DFT results

| crystal | symmetry | system | theory | result |
|---|---|---|---|---|
| ordered In₀.₂₅Ga₀.₂₅Al₀.₅N | Cm, #8 | V_Ga⁰ (site 1 of 2), 32 atoms/cell | DFT-PBEsol | net spin magnetization integrated over the cell 3 μB; maximum site-projected spin moment 0.527 μB |
| rock-salt ThN(001) surface | Fm3̄m, #225 | 10.2-Å-thick slab | r²SCAN+rVV10 | density of electronic states g(E) within roughly 0.2 eV on either side of the Fermi level 0.405 states/eV per atom |